DFT results

Task: estimate the GLLB-SC result for a 2D form of Bi1 Sb1 Se2 Te1.
Answer: calculated minimum direct band gap 1.830 eV

Task: estimate the DFT (PBE) result for Cd2 Ge1 Hf1 O6 in No. 146.
Answer: calculated density 7.477 g cm⁻³, mean nearest-neighbor separation 2.020 Å, cell parameter a 5.398 Å, c lattice constant 15.10 Å and average nearest-neighbor distance at the 6-coordinate Hf site 2.099 Å

Q: What does PBE+D3(BJ) give for CuAlTe2 in I-42d?
A: The ΔE_f is -0.3 eV per atom.

Task: estimate the LAK result for Hf1 N4 Ta3 in No. 123 (on the lattice of HfZr3N4).
Answer: density of states at the Fermi level 0.432 states/eV per atom

Task: estimate the GFN1-xTB (tight binding) result for C1 Ge3 in No. 156 (remark: without LO-TO splitting).
Answer: highest phonon wavenumber at q = 0 (without LO–TO splitting) 580 cm^-1

Q: What does SevenNet-0 (machine-learned potential) give for CoPdGeSi in Pmn21 (remark: doubtful: it relaxed to a cell whose proportions differ from the given one's by over 8%)?
A: The ΔE_f is -0.4 eV per atom.

Task: estimate the DFT (PBEsol) result for Cu1 Ga2 in No. 123.
Answer: electronic density of states near the Fermi level (within about 0.2 eV) 0.351 states/eV per atom and mean carrier speed at the Fermi energy 10.70 10⁵ m/s

Task: estimate the PET-OMat-S (machine-learned potential) result for half-Heusler LuPtBi in No. 216.
Answer: atomic volume 25 Å³/atom

Task: estimate the r2SCAN meta-GGA result for Ge1 Si2 Sn5 in No. 8.
Answer: cell parameter a 14.50 Å, cell parameter along the b axis 4.365 Å, c lattice constant 7.570 Å, calculated density 5.084 g cm⁻³, mean nearest-neighbor separation 2.638 Å and interaxial angle β in the conventional cell 99.99 degrees

Q: What does DFT (PBEsol) give for InAl2P3 in P3m1?
A: The direction-averaged hole mass m_h (harmonic mean) is 0.297 mₑ.

Task: estimate the DFT (PBEsol) result for SnGe in P63/mmc (at 4 GPa).
Answer: calculated density 7.173 g cm⁻³, mean nearest-neighbor separation 2.822 Å and shortest Sn–X distance (X any atom) 2.822 Å

Task: estimate the r2SCAN meta-GGA result for Cl6 In1 K3 in No. 225 (at 4.5 GPa).
Answer: cell parameter a 10.32 Å, calculated density 2.691 g cm⁻³, mean nearest-neighbor separation 2.712 Å, shortest K–neighbor distance in the first coordination shell 2.714 Å, longest K bond length in the first coordination shell 3.650 Å and volumetric strain -13.72 %

Q: What does Tersoff (force field) give for GeSi5 in P3m1 (at 1 GPa) (remark: without LO-TO splitting)?
A: The highest phonon wavenumber at q = 0 (without LO–TO splitting) is 532 cm^-1.

Task: estimate the r2SCAN meta-GGA result for bcc titanium.
Answer: calculated density 4.439 g cm⁻³, mean nearest-neighbor separation 2.855 Å, cell parameter a 3.296 Å and average nearest-neighbor distance at the 8-coordinate Ti site 2.855 Å
In the lab, it shows a density of 4.32 g/cm³ (β, bcc, high-temperature phase, actual measurement temperature unclear) and a = 3.307 Å (beta, bcc (W type), above 900 C).

Q: What does DFT (PBEsol) give for Ga1 Mo4 Se8 in No. 216 (-1.6% biaxial strain in the (001) plane) (remark: doubtful)?
A: The electronic density of states near the Fermi level (within about 0.4 eV) is 0.377 states/eV per atom.

Task: estimate the SevenNet-0 (machine-learned potential) result for Ca1 Hg1 S1 Te1 in No. 123 (at 1.5 GPa).
Answer: atomic volume 27 Å³/atom